DFT-PBE predicts that In2Mn2O7 (Fd-3m) has a calculated largest spacing between adjacent energy levels near the Fermi level of 0.416 eV and a calculated occupied-unoccupied gap of 0.416 eV.
DFT-r2SCAN gives a 2D sheet of trigonal MoSSe (No. 164) (1 layer) (remark: doubtful) an electron affinity (EA) of 4.46 eV.
DFT-HSE06 predicts that neutral sulfur on the tungsten site (SW) in a sheet of tungsten disulphide (36-atom cell) has a calculated occupied-unoccupied gap of 0.881 eV.
DFT (LDA) predicts that a neutral N vacancy (next to 3 Ta and 3 W) in TaWMoN3 (P3m1) (24-atom cell) has an electronic DOS in a window of about ±0.4 eV centered on the Fermi energy of 0.440 states/eV per atom.
DFT-HSE06 gives a sheet of WSeTe (P63mc) (1 layer) (remark: doubtful) a valence band maximum below the vacuum level of 5.66 eV.
DFT-PBE predicts that a (100)-oriented tetragonal Ga₃As₂Sb surface (No. 119) (4.1 Å film) has an electron affinity (EA) of 3.88 eV.
DFT-PBEsol gives a neutral sodium vacancy (VNa) in hexagonal sodium strontium arsenide (NaSrAs) (No. 189) (27-atom cell) (remark: doubtful: the moment doesn't fit the electron count, so bands are partly filled on this k-mesh) a total magnetization of the cell of 0.626 μ_B and a maximum atom-resolved spin moment of 0.063 μ_B.
DFT-PBE predicts that hexagonal Ti₅Al intermetallic (No. 189) (remark: doubtful: the cell and its end members may not have kept one structure) has a ΔE_mix vs. P63/mmc Ti and P63/mmc Al of -160.8 meV per atom.